{"compound": "InP", "system": "bismuth dopant on an indium site, spin-polarized, total moment 0 μB at charge state +2 and 1 μB at charge state +1", "method": "DD-r2SCAN", "remark": "such barriers missed their lab check, and real ones can be far lower", "Marcus barrier height for electron trapping at the defect with charge +2 [eV]": 1.35, "E_b,p (classical, CC diagram, q = +1 before capture) [eV]": 0.01, "nonradiative hole capture barrier in the Marcus approximation, charge state +1 before capture [eV]": 0.00}
{"compound": "free-standing (-111) slab of monoclinic (P21/c) HfO2 with 6 cation layers", "system": "2 Hf of the second cation layer replaced by Lu, with 1 O vacancy, per 44 Å² cell, no adsorbates", "method": "LDA on r2SCAN+rVV10 geometries", "remark": "not checked against measurements; includes a move of the O vacancy to the surface", "E_sol(Lu), bixbyite Lu2O3 consumed, monoclinic HfO2 released [eV per Lu]": 0.142, "doping-induced shift of the dopant-side vacuum level relative to the far-side vacuum level [eV]": -0.74}
{"compound": "dissociation of [Au(C6H5N3)(H2O)]⁺ into [Au(C6H4N3)(H2O)] and H⁺ in aqueous solution", "system": "ligand, in any protonation state: benzotriazole", "method": "PBE0-D3(BJ)/SMD//B3LYP-D4 with 12 explicit outer waters", "remark": "the same calculation in ωB97M-V/SMD missed its lab check; the method's mean absolute error on like measurements is 2.2 log units", "pKa (25 °C)": 2.8}
{"compound": "the aqueous conversion of [Cu(NH2OH)3]⁺ (trigonal planar, singlet, ligand bound by 3 amine N, protonated at O on N ×3) to [Cu(NH2OH)3]⁺ (T-shaped, singlet, ligand bound by 1 O on N and 2 amine N, protonated at O on N ×2 and amine N)", "system": "ligand, in any protonation state: hydroxylamine", "method": "PBE0-D3(BJ)/SMD//B3LYP-D4 with no outer waters", "remark": "not checked against measurements", "standard Gibbs energy change at 25 °C [kJ mol⁻¹]": 0.2}
{"compound": "MoI4* on O-precovered Mo(110), 10.7 O nm⁻²", "system": "cell cross-section 1.12 nm^2", "method": "RPBE//rev-vdW-DF2", "remark": "the same calculation in rev-vdW-DF2 missed its lab check on clean surfaces; the layer rearranges into a higher form than its reference, and a lower one may exist; it may split as it lands; the layer has a lower arrangement that the search missed", "surface binding energy of the adsorbate, E_b (negative if bound) [eV]": -0.66}
{"compound": "the aqueous cleavage of the Cd-S bond of Cd(OH)(H2O)2-SH (a cluster model of CdS) by water", "system": "3 further explicit waters, in pure water, hydrolysis", "method": "r2SCAN-D4/SMD//B3LYP-D4", "remark": "this method missed its lab check; the change with temperature is unreliable; the metal has fewer neighbors than in many solids, so may react far more easily than its film; the metal may hold too few waters; ωB97M-V's barriers on metals are below measured ones", "log10 of the Eyring rate constant per bond (s⁻¹) in pure water at 80 °C": 3.7, "log10 of the Eyring rate constant per bond (s⁻¹) in pure water at 160 °C": 4.1}
{"compound": "α-Al2O3", "space_group": "R-3c", "system": "Hf on Al's site next to a vacancy of Al, charge -3, spin 1/2, about C1 symmetry, nucleus: Al with 6 O at 1.81 to 2.03 Å, 3.57 Å from the atom with the most spin", "method": "r2SCAN on HSE06 geometries", "remark": "the isotropic part lacks core polarization", "²⁷Al isotropic hyperfine coupling constant [MHz]": 27.8, "²⁷Al anisotropic hyperfine constant b (A∥ = a + 2b) [MHz]": 1.11}
{"compound": "amorphous phase of In-Ga-Zn-O with 5:1:3 cation stoichiometry", "system": "O atom (bonded to 2 In and 2 Zn; 3.36 Å from the defect) at an O vacancy with one H 3.7 Å away (charge +1; as H on metal; the missing O was bonded to 3 In and 1 Zn; the metals nearest to the vacant site are Zn at 1.6 Å, In at 2.1 Å, In at 2.6 Å, Zn at 3.0 Å and In at 3.0 Å)", "method": "r2SCAN", "remark": "such values missed their lab check; a learned potential made the glass", "¹⁷O quadrupole coupling C_Q (eQV_zz/h) [MHz]": 1.36, "electric field gradient asymmetry parameter": 0.44}
{"compound": "gaseous Mg(OiPr)2⁺", "system": "doublet, cation of: diisopropoxomagnesium", "method": "ωB97X-D3(BJ)", "shortest Mg–O bond length (central atom to ligand) [Å]": 1.724, "center-to-ligand d_max(Mg–O) [Å]": 1.928, "bond angle ∠(O–Mg–O) [°]": 174}
{"compound": "non-crystalline La2Si2O7", "system": "reaction La-O + NH3 → La-NH2 + H-O of one molecule with one La-O bond, at one 2.43 Å bond picked as typical, with the attacked La bonded to 8 O, and the leaving O to 1 Si and 2 La at angles of 108° and 157° to the bond, before the molecule comes", "method": "r2SCAN+rVV10", "remark": "a learned potential made the glass", "Bader atomic charge Q of the attacked lanthanum centre [e]": 2.26, "net Bader charge on the departing O [e]": -1.55}
{"compound": "orthorhombic antipolar Hf0.5Zr0.5O2 (space group No. 61, Pbca) containing strontium on 3.12% of its cation sites and charge-balancing oxygen vacancies on 1.56% of its O sites", "system": "Zr16Hf15SrO63 SQS supercell, one configuration, matched to the polar phase's (111) plane at +1% biaxial strain, own lowest-energy orientation", "method": "r2SCAN+rVV10", "remark": "not checked against measurements", "shortest edge length of the pseudo-cubic unit cell [Å]": 5.057, "median of the three pseudocubic lattice parameters [Å]": 5.111, "longest edge of the pseudocubic cell [Å]": 5.280}
{"compound": "O_i near the a-HfO2/1L-WSe2 interface", "system": "6.8 Å into the amorphous HfO2 from interface 2, bonded to 3 Hf at charge 0, bonded to 3 Hf at charge -2, Fermi level at the VBM of monolayer WSe2, against O2 molecules", "method": "r2SCAN+rVV10", "remark": "one site in one model; its depth differs with its charge; not checked against measurements", "E_form(q = -2) [eV]": -1.72}
{"compound": "reaction Al(hfac)I2* → AlI2* + hfac* on Al/Cu-terminated θ-CuAl2(101)", "system": "hfac: hexafluoroacetylacetonate", "method": "harmonic transition-state theory on RPBE//rev-vdW-DF2", "remark": "DFT didn't follow the whole path", "log10 of the reactive sticking coefficient at 300 °C": -11.8}
{"compound": "Ti-O bond-breaking reaction in aqueous etching of Ti silicate by the F⁻ ion (cluster model TiF3-OSi(OH)3)", "system": "3 additional explicit water molecules, 1 M etchant, pathway in which the metal first binds the incoming group", "method": "ωB97M-V/SMD//B3LYP-D4", "remark": "this method missed its lab check; the metal has fewer neighbors than in many solids, so may react far more easily than its film; the metal may hold too few waters; ωB97M-V's barriers on metals are below measured ones; forms with a further bridge, which can be much lower, were left out", "Δ‡G at 25 °C (greatest increase from the reactants or any preceding local minimum) [kJ mol⁻¹]": 38.4, "log10 of the Eyring rate constant per bond (s⁻¹) at 25 °C and 1 M etchant": 6.1}
{"compound": "WOCl4(thf) → WCl4(thf) + O in the gas phase", "system": "thf: tetrahydrofuran", "method": "PBE0-D3(BJ)//ωB97X-D3(BJ)", "remark": "not checked against measurements", "bond dissociation energy at 0 K [eV]": 5.78}
{"compound": "SnCl2 + Al(C2H5)3 → Sn(C2H5)Cl + Al(C2H5)2Cl TS (ligand exchange, gas phase)", "system": "S = 0 pathway, step 2 of 2", "method": "ωB97X-D3(BJ)", "imaginary frequency magnitude [cm⁻¹]": 73, "Hirshfeld charge of the first reactant fragment [e]": -0.07}